Computed values

harmonic transition-state theory on r2SCAN+rVV10//rev-vdW-DF2 predicts that the reaction RuH2(PF3)3* → RuH(PF3)3* + H* on Al-terminated RuAl(100) (remark: the same calculation in rev-vdW-DF2 missed its lab check on barriers) has a log10 of the forward rate constant in s⁻¹ (200 °C) of 11.3, a log10 of the forward rate constant in s⁻¹ (300 °C) of 11.5, a log10 of the forward rate constant in s⁻¹ (400 °C) of 11.7 and a log10 of the backward rate constant in s⁻¹ (300 °C, per site at unit coverages) of 3.7.
harmonic transition-state theory on optB88-vdW//rev-vdW-DF2 gives the reaction cyclo[CH(SiCl2)CHCHCHCH]* → cyclo[CH(SiCl)CHCHCHCH]* + Cl* on Si-terminated ZrSi2(021) (axes c < a < b) (remark: the same calculation in rev-vdW-DF2 missed its lab check on barriers) a log10 of the forward rate constant in s⁻¹ (200 °C) of 7.1, a log10 of the forward rate constant in s⁻¹ (300 °C) of 8.3, a log10 of the forward rate constant in s⁻¹ (400 °C) of 9.2 and a log10 of the backward rate constant in s⁻¹ (300 °C, per site at unit coverages) of 4.1.
harmonic transition-state theory on rev-vdW-DF2 predicts that the reaction AlH(Me-amd)* → AlH* + Me-amd* on Al-terminated θ-CuAl2(001) (Me-amd: N,N'-dimethylacetamidinate) (remark: this method missed its lab check on barriers) has a log10 of the forward rate constant in s⁻¹ (200 °C) of 8.4, a log10 of the forward rate constant in s⁻¹ (300 °C) of 9.5, a log10 of the forward rate constant in s⁻¹ (400 °C) of 10.2 and a log10 of the backward rate constant in s⁻¹ (300 °C, per site at unit coverages) of 8.1.
harmonic transition-state theory on rev-vdW-DF2 predicts that the reaction CH4* → CH3* + H* on Mo(321) (remark: this method missed its lab check on barriers) has a log10 of the forward rate constant in s⁻¹ (200 °C) of 7.4, a log10 of the forward rate constant in s⁻¹ (300 °C) of 8.1, a log10 of the forward rate constant in s⁻¹ (400 °C) of 8.7, a log10 of the backward rate constant in s⁻¹ (300 °C, per site at unit coverages) of 0.5 and a log10 of the reaction probability per collision from the gas (300 °C) of -3.9.
harmonic transition-state theory on r2SCAN+rVV10//rev-vdW-DF2 gives the reaction Hf(N(CH3)2)2(NH2)* → Hf(N(CH3)2)2(NH)* + H* on Hf/N-terminated HfN(100) (remark: the same calculation in rev-vdW-DF2 missed its lab check on barriers; the program warned about an electronic state; the barrier may be too low, as DFT didn't follow the whole path) a log10 of the forward rate constant in s⁻¹ (200 °C) of 5.4, a log10 of the forward rate constant in s⁻¹ (300 °C) of 6.7, a log10 of the forward rate constant in s⁻¹ (400 °C) of 7.6 and a log10 of the backward rate constant in s⁻¹ (300 °C, per site at unit coverages) of -2.1.
harmonic transition-state theory on rev-vdW-DF2 gives the reaction CH3CHCHC* → CH3CCHC* + H* on Ru(10-15) (remark: this method missed its lab check on barriers) a log10 of the forward rate constant in s⁻¹ (200 °C) of 11.3, a log10 of the forward rate constant in s⁻¹ (300 °C) of 11.6, a log10 of the forward rate constant in s⁻¹ (400 °C) of 11.8 and a log10 of the backward rate constant in s⁻¹ (300 °C, per site at unit coverages) of 7.2.
harmonic transition-state theory on r2SCAN+rVV10//rev-vdW-DF2 gives the surface dissociation step N2H4(ad) → 2 NH2(ad) on iridium(211) (remark: the same calculation in rev-vdW-DF2 missed its lab check on barriers) a log10 of the forward rate constant in s⁻¹ (200 °C) of 11.3, a log10 of the forward rate constant in s⁻¹ (300 °C) of 11.7, a log10 of the forward rate constant in s⁻¹ (400 °C) of 12.0, a log10 of the backward rate constant in s⁻¹ (300 °C, per site at unit coverages) of -11.3 and a log10 of the reaction probability per collision from the gas (300 °C) of 0.0.
harmonic transition-state theory on optB88-vdW//rev-vdW-DF2 gives dissociation of adsorbed ScCl into adsorbed Sc and adsorbed Cl on Al/Sc-terminated Al3Sc(111) (remark: the same calculation in rev-vdW-DF2 missed its lab check on barriers; the saddle has no imaginary mode on a rigid slab) a log10 of the forward rate constant in s⁻¹ (200 °C) of 1.8, a log10 of the forward rate constant in s⁻¹ (300 °C) of 3.7, a log10 of the forward rate constant in s⁻¹ (400 °C) of 5.0 and a log10 of the backward rate constant in s⁻¹ (300 °C, per site at unit coverages) of 12.4.